DFT results

Task: estimate the r²SCAN result for MgZn3Se4 (I-42m, tetragonal).
Answer: bulk elastic modulus 61 GPa

Q: What does r²SCAN give for Ir2HfSi (Cmcm, orthorhombic)?
A: The bulk elastic modulus is 255 GPa.